Computed values

GGA-PBEsol run on Mg2SnSiN4 (space group I-4), (100) facet, d_slab = 9.4 Å finished: average nearest-neighbor distance = 1.865 Å, extent of the slab's atomic coordinates along the surface normal = 8.607 Å, minimum interatomic distance = 1.728 Å
GGA-PBEsol run on InBi, film, in (100) orientation,, ca. 12 Å thick, outermost bismuth exchanged for arsenic finished: average nearest-neighbor distance = 2.866 Å, z_max − z_min of the atomic positions = 9.323 Å, distance from a substituted site to the nearest host atom in the film = 2.714 Å
GGA-PBEsol run on zinc-blende InP (space group F-43m), (110) surface, 4.2 Å film finished: average nearest-neighbor distance = 2.480 Å, extent of the slab's atomic coordinates along the surface normal = 2.563 Å, minimum interatomic distance = 2.480 Å
GGA-PBEsol run on NiAs-type CrTe, (11-20) facet, d_slab = 4.0 Å finished: average nearest-neighbor distance = 2.712 Å, extent of the slab's atomic coordinates along the surface normal = 2.849 Å, minimum interatomic distance = 2.712 Å
GGA-PBE run on Al2Cl5F, two-dimensional structure finished: average nearest-neighbor distance = 2.164 Å, z_max − z_min of the atomic positions = 2.841 Å, unit cell dimension a = 6.020 Å, lattice parameter b = 9.843 Å, average bond length from Cl to its 2 closest atoms = 2.340 Å, average bond length from F to its 2 closest atoms = 1.876 Å
PBE+D3(BJ) run on MoReS2Se2 (space group Cm), two-dimensional structure, 1-layer slab finished: average nearest-neighbor distance = 2.431 Å, z_max − z_min of the atomic positions = 3.451 Å, unit cell dimension a = 3.149 Å, lattice parameter b = 5.578 Å
PBE+D3(BJ) run on Bi2Sb2Se3Te3 (space group Pm), two-dimensional structure, 1-layer slab finished: average nearest-neighbor distance = 2.893 Å, z_max − z_min of the atomic positions = 7.461 Å, unit cell dimension a = 4.177 Å, lattice parameter b = 7.240 Å
GGA-PBE run on FeCoNi (space group Imm2), (100) facet, d_slab = 3.7 Å finished: average nearest-neighbor distance = 2.347 Å, extent of the slab's atomic coordinates along the surface normal = 2.333 Å, minimum interatomic distance = 2.234 Å
GGA-PBEsol run on C54 TiSi2 (space group Fddd), (001) surface, 10.6 Å film finished: average nearest-neighbor distance = 2.511 Å, extent of the slab's atomic coordinates along the surface normal = 8.517 Å, minimum interatomic distance = 2.488 Å
GGA-PBE run on NiCuIn (space group P3m1), (11-20) facet, d_slab = 6.5 Å finished: average nearest-neighbor distance = 2.568 Å, extent of the slab's atomic coordinates along the surface normal = 5.200 Å, minimum interatomic distance = 2.486 Å
GGA-PBEsol run on rocksalt LaSe (space group Fm-3m), (110) facet, d_slab = 8.5 Å finished: average nearest-neighbor distance = 2.951 Å, extent of the slab's atomic coordinates along the surface normal = 6.530 Å, minimum interatomic distance = 2.884 Å
GGA-PBEsol run on AlAs, film, in (110) orientation,, ca. 14 Å thick, outermost arsenic exchanged for antimony finished: average nearest-neighbor distance = 2.464 Å, z_max − z_min of the atomic positions = 13.06 Å, distance from a substituted site to the nearest host atom in the film = 2.581 Å
GGA-PBEsol run on Au4Ag (space group C2/m), (001) facet, d_slab = 12.3 Å finished: average nearest-neighbor distance = 2.818 Å, extent of the slab's atomic coordinates along the surface normal = 10.79 Å, minimum interatomic distance = 2.792 Å
GGA-PBE run on CdMnS2 (space group R3m), (11-20) facet, d_slab = 8.2 Å (remark: not the ground state) finished: average nearest-neighbor distance = 2.401 Å, extent of the slab's atomic coordinates along the surface normal = 6.639 Å, minimum interatomic distance = 2.332 Å
LDA run on TiO2(B) (space group C2/m), (110) surface, 10.6 Å film finished: average nearest-neighbor distance = 1.811 Å, extent of the slab's atomic coordinates along the surface normal = 9.679 Å, minimum interatomic distance = 1.745 Å
GGA-PBE run on AuCu3-type YIn3, (111) facet, d_slab = 10.7 Å finished: average nearest-neighbor distance = 3.222 Å, extent of the slab's atomic coordinates along the surface normal = 8.442 Å, minimum interatomic distance = 3.189 Å
GGA-PBEsol run on CdZnTe2 (space group P3m1), (11-20) facet, d_slab = 6.6 Å finished: average nearest-neighbor distance = 2.630 Å, extent of the slab's atomic coordinates along the surface normal = 4.931 Å, minimum interatomic distance = 2.562 Å
PBE+D3(BJ) run on Pt3Te2 (space group I4/mmm), sheet, 4 layers finished: average nearest-neighbor distance = 2.647 Å, z_max − z_min of the atomic positions = 29.82 Å, mean interlayer spacing ⟨d⟩ = 8.212 Å
GGA-PBEsol run on HgMg2SeTe2 (space group Imm2), (100) facet, d_slab = 4.5 Å finished: average nearest-neighbor distance = 2.651 Å, extent of the slab's atomic coordinates along the surface normal = 2.753 Å, minimum interatomic distance = 2.563 Å
GGA-PBE run on TiVSi4 (space group Amm2), (010) facet, d_slab = 3.5 Å finished: average nearest-neighbor distance = 2.449 Å, extent of the slab's atomic coordinates along the surface normal = 2.986 Å, minimum interatomic distance = 2.367 Å
GGA-PBEsol run on rocksalt HfN, (001) facet, d_slab = 13.5 Å finished: average nearest-neighbor distance = 2.194 Å, extent of the slab's atomic coordinates along the surface normal = 11.35 Å, minimum interatomic distance = 2.105 Å
GGA-PBEsol run on NiAs-type VP, (10-10) facet, d_slab = 8.0 Å finished: average nearest-neighbor distance = 2.321 Å, extent of the slab's atomic coordinates along the surface normal = 7.160 Å, minimum interatomic distance = 2.279 Å
GGA-PBEsol run on orthorhombic WP2, (010) facet, d_slab = 16.7 Å finished: average nearest-neighbor distance = 2.271 Å, extent of the slab's atomic coordinates along the surface normal = 15.72 Å, minimum interatomic distance = 2.146 Å
PBE+D3(BJ) run on SnHgSeTe (space group R3m), two-dimensional structure, 2L finished: average nearest-neighbor distance = 2.785 Å, z_max − z_min of the atomic positions = 13.12 Å, mean interlayer spacing ⟨d⟩ = 7.985 Å